Ru(dmbd)(CO)3 adsorbed on Ru/Si-terminated CsCl-type RuSi(110) precovered with 1.2 dmbd per nm² (1.7 nm² cell, dmbd: 2,3-dimethylbutadiene) was studied in rev-vdW-DF2, where its maximum Ru-C bond length within the adsorbate equals 2.23 Å, its maximum C-C bond length within the adsorbate equals 1.50 Å and its C–O bond length in the adsorbate equals 1.16 Å.
Ru(acac)2(CO)2 adsorbed on Ru(0001) precovered with 7.5 H per nm² (1.59 nm² cell, acac: acetylacetonate) was studied in rev-vdW-DF2, where its maximum Ru-C bond length within the adsorbate equals 2.08 Å.